Computed values

hybrid DFT (HSE06) predicts that Mg substituting for Al in RuAl2 (space group I4/mmm) (1 in 18) (remark: doubtful: it includes the strain energy of another functional's geometry) has a substitution energy of 1.2 eV.
TASK gives a 2D sheet of orthorhombic Ga2TeSe (space group Pnma) (1 ML) (remark: doubtful: the cells may be in different spin or electronic states, so their differences needn't come from the stated change) a mean electron mass of 0.25 m_e.
DFT (r2SCAN) predicts that a neutral F monovacancy in cubic MnHfF6 (space group Fm-3m) (32-site supercell, all Δμ = 0 relative to the elemental phases) has a defect formation energy of 6.6 eV.
PET-OMat-S (machine-learned potential) gives Mo substituting for V in CsVCl6 (space group F-43m) (1 in 4) a substitution energy of 0.6 eV.